First-principles data

## aminated m-HfO2(001) with 3.8 bridging NH2/nm² and 3.8 bridging OH/nm², surface Hf atom (bonded to 5 O, and to O of the adsorbate; 1.4 Å below the adsorbate-free surface's top heavy atom) beside reacted atomic O (turned into H2NO (with NH2 from the slab, on Hf)), coverage 0.95 per nm²
PBEsol ΔSCF on r2SCAN+rVV10 geometries results
remark: its lab check passed, but had no case like this; the surface is metastable, as it has a lower form; its calibration, in a metal, may not carry over; other products may be lower; less sure for a transition metal in a compound
Hf 4f7/2 BE (vs. E_vac of the adsorbate-free surface, one-point calibration to experiment): 20.29 eV

## a-InGaZnO4 (6.9 OH/nm²), band of the antisymmetric deformation of CH3 bonded to Si (4 modes per cell) at the reacting site after the step O-H* + O-SiMe2(NMe2)* → (O)2SiMe2* + HNMe2 (earlier: SiMe2(NMe2)2 binds at O-H and loses NMe2 as HNMe2), 1.2 nm² cell
r2SCAN+rVV10 results
remark: such values missed their lab check in r2SCAN+rVV10; one small patch, and a learned potential made the glass; the product may have lower forms
ν̃_harm of the band's lowest-wavenumber component: 1435 cm^-1
highest harmonic normal-mode frequency within the band: 1450 cm^-1

## Mn_4 cluster adsorbed on Cu(100), lowest form found, unreacted with the surface
r2SCAN+rVV10 results
remark: this method missed its lab check
binding energy per atom relative to isolated adatoms (positive = bound): 0.26 eV
energy cost of splitting off one atom as an isolated adatom: 0.43 eV
binding energy per atom relative to free atoms (positive = bound): 3.08 eV
reaction energy for dissociation into adsorbed fragments of 2 and 2 atoms: 0.45 eV

## alpha-alumina, Mo substitutional on Al, charge +1, spin 1, about C1 symmetry, nucleus: Al with 6 O at 1.85 to 1.97 Å, 3.29 Å from the atom with the most spin
HSE results
²⁷Al nuclear quadrupole coupling constant (NQCC): 2.14 MHz
η_EFG: 0.35
Voronoi atomic spin population ρ: 0.004 electrons
N_s↑ − N_s↓ in the atom's PAW sphere: 0.002 electrons
l = 1 component of the spin population in the atom's PAW sphere: 0.002 electrons
d-projected spin magnetization within the atom's PAW sphere: 0.001 electrons

## ZrSiO4 (space group I41/amd), Pd on Si's site
r²SCAN results
nearest-neighbour Pd–O distance, charge state -1: 1.90 angstrom
distance of the Pd atom from the lattice site, charge -1: 0.50 angstrom
nearest-neighbour Pd–O distance, charge state -2: 1.89 angstrom
distance of the Pd atom from the lattice site, charge -2: 0.71 angstrom
nearest-neighbour Pd–O distance, charge state -3: 1.96 angstrom
distance of the Pd atom from the lattice site, charge -3: 0.87 angstrom

## monoclinic ZrO2 (space group P21/c), Rh on Zr's site, charge +1, spin 1, about C1 symmetry, nucleus: O with 1 Rh at 1.82 Å and 2 Zr at 2.37 to 2.43 Å, 1.82 Å from the atom with the most spin
HSE results
¹⁷O Fermi contact term: -20.4 MHz
¹⁷O dipolar hyperfine coupling T (A∥ = a_iso + 2T): -22.3 MHz
quadrupolar coupling constant χ of oxygen-17: 3.52 MHz
η_EFG: 0.87
Voronoi atomic spin population ρ: 0.524 electrons
N_s↑ − N_s↓ in the atom's PAW sphere: 0.008 electrons

## ferroelectric lithium tantalate, vanadium substitutional on Ta, with the pure elements as reservoirs
HSE results
remark: a hybrid suits this metal reservoir poorly; not checked against measurements
formation energy (E_F = E_g/2): 2.69 eV
preferred defect charge q with the electron chemical potential at mid-gap: 0.00 e
formation energy (charge +4, Fermi level at VBM): -2.27 eV
formation energy (charge +3, Fermi level at VBM): -1.22 eV
formation energy (charge +2, Fermi level at VBM): 0.04 eV
formation energy (charge 0, Fermi level at VBM): 2.69 eV

## amorphous Ga2O3, O atom (bonded to 3 Ga; 2.36 Å from the defect) at an O vacancy (charge +2; the missing O was bonded to 3 Ga; nearest metals Ga at 2.1 Å, Ga at 2.2 Å, Ga at 3.0 Å, Ga at 3.1 Å and Ga at 3.3 Å)
r²SCAN results
remark: not checked against measurements; a learned potential made the glass; without the cell's charged background, about 0.2 eV higher per unit of positive charge; with the core hole its sign may differ
O 1s binding energy shift in the initial-state approximation, relative to the O mean in the pristine film: 0.95 eV
O 1s binding energy shift in the initial-state approximation, relative to the same atom without the defect: 0.80 eV

## gaseous Ru(CO)3(N2), name: tricarbonyl(dinitrogen)ruthenium
G0W0@ωB97X-D3(BJ)//ωB97X-D3(BJ) results
remark: not checked against measurements
IE of occupied level 7, numbered from the top with degenerate levels merged: 15.6 eV
IE of occupied level 8, numbered from the top with degenerate levels merged: 16.0 eV
IE of occupied level 9, numbered from the top with degenerate levels merged: 16.8 eV
IE of occupied level 10, numbered from the top with degenerate levels merged: 17.4 eV
IE of occupied level 11, numbered from the top with degenerate levels merged: 18.8 eV
IE of occupied level 12, numbered from the top with degenerate levels merged: 20.5 eV

## cubic Mo3Si (trimolybdenum silicide) (space group Pm-3n, #223), solute Ta atoms, rich limits set by the pure elements or spontaneous vacancies, ignoring other compounds
optB86b-vdW on r2SCAN geometries results
remark: the same calculation in r2SCAN missed its lab check; this route is in doubt
Q (V_Mo mechanism, equilibrium, Mo-rich, from the most stable site): 5.24 eV
activation energy for Mo-vacancy-mediated diffusion at equilibrium under Si-rich conditions, referenced to the most stable site: 4.84 eV

## amorphous Ta2O5 between TiN(001) electrodes with 5.2 more O per nm², Ti atom (bonded to 4 O at 1.82 to 2.06 Å and 1 N at 1.95 Å; bonded to the added O; 1.9 Å into the amorphous Ta2O5 from the electrode's outer plane) at interstitial O (1.8 Å into the amorphous Ta2O5 from the electrode's outer plane) in a stack
r2SCAN ΔSCF results
remark: atoms' shifts narrowly missed their lab check; one small model of the interface; includes a wider rearrangement of the stack; atoms move off their sites; a final state screened by an electron from the metal, up to 1 eV under the poorly screened one
Ti 2p3/2 BE (vs. E_F, calibrated to one measured line): 456.58 eV
Ti 2p XPS peak shift on the binding-energy scale, measured from the mean position inside the defect-free electrode: 1.53 eV

## O dangling bond (backed by two Al) near the interface of amorphous Al2O3 on monolayer MoS2, 1.7 Å into the amorphous Al2O3 from interface 1, total charge 0, reaction: O-H + H′2 → O-H′ + HH′
RPBE + transition-state theory with a kT/h prefactor results
remark: one path at one site in one model; an end point may not be fully relaxed; more than one step, with one saddle converged; not checked against measurements
log10 of the reverse-reaction rate per second with zero-point vibrational energy correction, 125 °C: 0.5
log10 of the reverse-reaction rate per second with zero-point vibrational energy correction, 400 °C: 5.8

## bare AlN(10-10), ordered monolayer of the thiol C7H8S (R-SH → RS* + H*, R = benzyl, H* on a surface anion), 4.32 molecules per nm², 2 per cell
rev-vdW-DF2 results
remark: this kind of calculation missed its lab check; such changes were mostly too negative
work function change upon coating (vacuum level shift, no band bending): -0.33 eV

## rutile SnO2 (space group P42/mnm), Au on Sn's site, net spin 0 μB at charge +1 and 1 μB at charge 0
r²SCAN results
ΔQ (+1/0): 1.69 amu^½ Å
largest shift in atomic position between the relaxed +1 and 0 charge states: 0.19 angstrom

## dissociation of adsorbed CH3CH2OH into CH2CH2OH* and H* on Ru(0001) bearing 1.3 1,5-cyclooctadiene per nm², 1.59 nm² cell, cod: 1,5-cyclooctadiene
harmonic transition-state theory on rev-vdW-DF2 results
remark: this method missed its lab check on clean surfaces' barriers; any barrier to entering the layer is left out
base-10 logarithm of the reaction probability per incident gas molecule at 300 °C, if not blocked by the layer: -3.2

## a-Al2O3-coated a-In3GaZn2O8, O atom (bonded to 2 Ga at 1.81 to 1.86 Å and 1 Zn at 1.96 Å; 4.5 Å from the defect's centre; 2.3 Å into the amorphous In3GaZn2O8 from the interface) at an O vacancy with added NH (charge 0; 1.1 Å into the amorphous In3GaZn2O8 from the interface) in a stack
PBEsol ΔSCF on HSE06 geometries results
remark: atoms' shifts narrowly missed their lab check; one small model of the interface
O 1s core-level shift (CLS) referenced to the same atom in the defect-free cell: 0.04 eV
O 1s binding-energy shift excluding final-state screening, vs. the same atom with no defect: 0.05 eV
final-state relaxation contribution to the O 1s BE shift vs. the same atom with no defect: -0.01 eV

## clean Ta(110), C atom (in C10H8Mg; bonded to H, 2 C and Mg; one of 5 alike) of reacted MgCp2 (split into C10H8Mg (on Ta) and 2 × H (on Ta)), coverage 0.81 per nm²
r2SCAN ΔSCF on r2SCAN+rVV10 geometries results
remark: not checked against measurements; other products may be lower
core-level C 1s binding-energy shift (relative to C bonded to H, 2 C and Mg in gaseous MgCp2, after adding the adsorbate-free surface's work function): -0.66 eV
initial-state part of the C 1s shift (relative to C bonded to H, 2 C and Mg in gaseous MgCp2, after adding the adsorbate-free surface's work function): 1.68 eV
final-state (screening) part of the C 1s shift (relative to C bonded to H, 2 C and Mg in gaseous MgCp2, after adding the adsorbate-free surface's work function): -2.34 eV

## Ti(CH3O)2F2 + CH3OH → Ti(CH3O)3F + HF (gas-phase protonolysis)
ωB97M-V//ωB97X-D3(BJ) results
remark: this method missed its lab check on transition metals' reaction enthalpies
ΔH_rxn at 298 K: 39.2 kJ mol⁻¹
molar Gibbs energy change on reaction at 100 °C and a pressure of 1 bar: 51.0 kJ mol⁻¹
molar Gibbs energy change on reaction at 200 °C and a pressure of 1 bar: 54.4 kJ mol⁻¹
molar Gibbs energy change on reaction at 300 °C and a pressure of 1 bar: 57.8 kJ mol⁻¹
molar Gibbs energy change on reaction at 400 °C and a pressure of 1 bar: 61.1 kJ mol⁻¹

## 4H-silicon carbide (space group P63mc, #186), defect pair of a S substitutional on C and a Si-site vacancy, on the hexagonal site of Si and the quasi-cubic site of C, net spin 1 μB at charge +1 and 2 μB at charge 0
r²SCAN results
remark: the spin is unsure; may be a broken-symmetry spin state
ΔQ (+1/0): 0.76 amu^½ Å
largest shift in atomic position between the relaxed +1 and 0 charge states: 0.09 angstrom

## decomposition Al(C2H5)2* → Al(C2H5)* + C2H5* on θ-CuAl2(101) with Al/Cu termination
rev-vdW-DF2 results
remark: this method missed its lab check
energy barrier for the surface reaction from the adsorbed initial state: 0.40 eV

## a free-standing (111) film of 6 cation layers cut from polar orthorhombic (Pca21) Hf0.5Zr0.5O2, polar axis c, Hf and Zr in alternate planes, with 1 × (OH⁻ added on the positive face and H⁺ added on the negative face), doped with 2 Y for Hf and 1 O vacancy per 45 Å² cell, dopants in the middle layers
PBEsol on r2SCAN+rVV10 geometries results
remark: not checked against measurements; the doped film is only metastable; sensitive to the arrangement of H; its sign can depend on which middle layer the dopants took
change in the vacuum level difference across the slab relative to the undoped slab (positively polarised face minus negatively polarised face): 0.08 eV

## the reaction Mo((CH3)3CN)2(NH3)* → Mo((CH3)3CNH)((CH3)3CN)(NH2)* on Mo/N-terminated β-Mo2N(001)
harmonic transition-state theory on optB88-vdW//rev-vdW-DF2 results
remark: the same calculation in rev-vdW-DF2 missed its lab check on barriers; the program warned about an electronic state
lg(k_fwd/s⁻¹) at 200 °C: 3.0
lg(k_fwd/s⁻¹) at 300 °C: 4.6
lg(k_fwd/s⁻¹) at 400 °C: 5.7
300 °C reverse rate constant, log10(k/s⁻¹): 2.7

## zinc-blende ZnS(110) with 1 ML of H2S (one per surface Zn), one-third dissociated into SH and H, band of the symmetric C-H stretch of CH3 bonded to Si (3 modes per cell) at the reacting site after the step S-H* + SiMe3(NMe2) → S-SiMe3* + HNMe2, 1.2 nm² cell
GGA-PBEsol results
remark: the product may have lower forms
mean harmonic wavenumber weighted by IR intensity: 2945 cm^-1

## wurtzite gallium nitride, defect pair of a Sc substitutional on Ga and a Zn substitutional on Ga, charge -1, atom: Zn with 4 N at 2.02 Å, part of the defect
r²SCAN results
QTAIM atomic charge of Zn in the ground state: 1.09 e